compound  space group  method  volume [Å3/atom]
PtFeCoNi  Pmm2  MACE-MPA-0 (machine-learned potential)  12.6